{"compound": "LiSc2Ga2", "space_group": "P4/mbm", "system": "(100) surface, 13.7 Å film", "method": "rev-vdW-DF2", "remark": "doubtful: it includes the strain energy of another functional's geometry", "E_surf [J m⁻²]": 1.52}
{"compound": "(110)-oriented rock salt ClK surface", "system": "t_film = 13.5 Å", "method": "GGA-PBE", "slab thickness d between the centres of the outermost atoms [Å]": 11.21, "min. internuclear distance [Å]": 3.074}
{"compound": "rock-salt YSb", "space_group": "Fm-3m", "system": "(001) surface, 15.3 Å film", "method": "GGA-PBEsol", "work function φ [eV]": 4.13}
{"compound": "GaIn2O6Sc", "space_group": "R3, no. 146", "method": "optB88-vdW", "mean atomic volume [Å³ per atom]": 12.1}